DFT results

r²SCAN predicts that an O atom (bonded to 3 In and 1 Zn; 3.33 Å from the defect) at an O vacancy holding two H (charge +2; as one H on metal and a hydroxyl; the missing O was bonded to 3 In and 1 Ga; nearest metals Ga at 1.8 Å, In at 2.2 Å, In at 2.5 Å, In at 2.8 Å and In at 3.6 Å) in a-In–Ga–Zn–O with cation ratio In:Ga:Zn = 10:1:1 (remark: not checked against measurements; a learned potential made the glass; includes a lasting rearrangement of the glass; without the cell's charged background, about 0.2 eV higher per unit of positive charge; with the core hole its sign may differ) has an O 1s BE shift (initial state only) vs. mean O BE of the defect-free film of 0.08 eV and an initial-state ΔBE(O 1s) vs. the same atom without the defect of -0.18 eV.

r²SCAN gives an O atom (neighbours Ga at 1.79 Å (which has 3 O), Ga at 1.87 Å (4 O), Zn at 2.01 Å (4 O); 3.62 Å from the defect) at an O vacancy (charge +2; the missing O was bonded to 1 In, 1 Ga and 1 Zn; nearest metals In at 2.1 Å, Zn at 2.3 Å, Ga at 2.6 Å, Ga at 3.7 Å and Ga at 3.9 Å) in amorphous In-Ga-Zn oxide (In:Ga:Zn = 1:2:1) (remark: not checked against measurements; a learned potential made the glass; without the cell's charged background, about 0.2 eV higher per unit of positive charge; with the core hole its sign may differ) an O 1s BE shift (initial state only) vs. mean O BE of the defect-free film of 0.58 eV and an initial-state ΔBE(O 1s) vs. the same atom without the defect of 0.82 eV.